With G₀W₀@r2SCAN, we obtain for Na2SrMg(PO4)2 (space group P21/c) a calculated smallest vertical QP gap minus fundamental QP gap (G₀W₀ without e–h interaction) of 0.00 eV.
With G₀W₀@r2SCAN, we obtain for orthorhombic NaCs2Br3 (space group Immm) a calculated smallest vertical QP gap minus fundamental QP gap (G₀W₀ without e–h interaction) of 0.04 eV.
With G₀W₀@r2SCAN, we obtain for tetragonal calcium fluoroberyllate (CaBeF4) (space group I4_1/a) a calculated smallest vertical QP gap minus fundamental QP gap (G₀W₀ without e–h interaction) of 0.00 eV.
With G₀W₀@r2SCAN, we obtain for rhombohedral MgKBr3 (space group R3m) a calculated smallest vertical QP gap minus fundamental QP gap (G₀W₀ without e–h interaction) of 0.21 eV.
With G₀W₀@r2SCAN, we obtain for elpasolite ScKCs2Cl6 (space group Fm-3m) a calculated smallest vertical QP gap minus fundamental QP gap (G₀W₀ without e–h interaction) of 0.00 eV.
Calculations on orthorhombic rubidium stannate (Rb2SnO3) (space group Cmcm) with G₀W₀@r2SCAN yield a calculated smallest vertical QP gap minus fundamental QP gap (G₀W₀ without e–h interaction) of 0.00 eV.
Calculations on rhombohedral SrLi4P2 (space group R-3m) with G₀W₀@r2SCAN yield a calculated smallest vertical QP gap minus fundamental QP gap (G₀W₀ without e–h interaction) of 0.81 eV.
Calculations on Cs2MgH4 (space group I4/mmm) with G₀W₀@r2SCAN yield a calculated smallest vertical QP gap minus fundamental QP gap (G₀W₀ without e–h interaction) of 0.25 eV.
Calculations on cubic Lu2CaO4 (space group Fd-3m) with G₀W₀@r2SCAN yield a calculated smallest vertical QP gap minus fundamental QP gap (G₀W₀ without e–h interaction) of 0.14 eV.
Calculations on monoclinic K2P4O11 (space group C2) with G₀W₀@r2SCAN yield a calculated smallest vertical QP gap minus fundamental QP gap (G₀W₀ without e–h interaction) of 0.02 eV.
Calculations on orthorhombic Na2BO3H (space group Pnma) with G₀W₀@r2SCAN yield a calculated smallest vertical QP gap minus fundamental QP gap (G₀W₀ without e–h interaction) of 0.00 eV.
Calculations on Pb2CrO5 (space group C2/m) with G₀W₀@r2SCAN yield a calculated smallest vertical QP gap minus fundamental QP gap (G₀W₀ without e–h interaction) of 0.23 eV.
Calculations on orthorhombic AlSeCl (space group Pnma) with G₀W₀@r2SCAN yield a calculated smallest vertical QP gap minus fundamental QP gap (G₀W₀ without e–h interaction) of 0.12 eV.
Calculations on orthorhombic CsPH2 (space group Amm2) with G₀W₀@r2SCAN yield a calculated smallest vertical QP gap minus fundamental QP gap (G₀W₀ without e–h interaction) of 0.30 eV.
Calculations on Ga2B3P5O20 (space group C2) with G₀W₀@r2SCAN yield a calculated smallest vertical QP gap minus fundamental QP gap (G₀W₀ without e–h interaction) of 0.12 eV.
With G₀W₀@r2SCAN, we obtain for monoclinic LiClO4·H2O (space group C2/c) a calculated smallest vertical QP gap minus fundamental QP gap (G₀W₀ without e–h interaction) of 0.02 eV.
Calculations on Rb2Li2SnO4 (space group P-1) with G₀W₀@r2SCAN yield a calculated smallest vertical QP gap minus fundamental QP gap (G₀W₀ without e–h interaction) of 0.01 eV.
With G₀W₀@r2SCAN, we obtain for barite-type strontium sulfate a calculated smallest vertical QP gap minus fundamental QP gap (G₀W₀ without e–h interaction) of 0.08 eV.
With G₀W₀@r2SCAN, we obtain for tetragonal VTaYLuO8 (space group I-4) a calculated smallest vertical QP gap minus fundamental QP gap (G₀W₀ without e–h interaction) of 0.00 eV.
With G₀W₀@r2SCAN, we obtain for monoclinic CaK2As2O7 (space group C2/c) a calculated smallest vertical QP gap minus fundamental QP gap (G₀W₀ without e–h interaction) of 0.00 eV.
Calculations on hexagonal Sr5As3H (space group P6_3/mcm) with G₀W₀@r2SCAN yield a calculated smallest vertical QP gap minus fundamental QP gap (G₀W₀ without e–h interaction) of 0.04 eV.
Calculations on rhombohedral Al3LiK2F12 (space group R-3m) with G₀W₀@r2SCAN yield a calculated smallest vertical QP gap minus fundamental QP gap (G₀W₀ without e–h interaction) of 0.22 eV.
Calculations on tetragonal CaSrCs2Br6 (space group I4/m) with G₀W₀@r2SCAN yield a calculated smallest vertical QP gap minus fundamental QP gap (G₀W₀ without e–h interaction) of 0.02 eV.
With G₀W₀@r2SCAN, we obtain for orthorhombic GaHo3S6 (space group Cmc2_1) (remark: 4f levels left out) a calculated smallest vertical QP gap minus fundamental QP gap (G₀W₀ without e–h interaction) of 0.02 eV.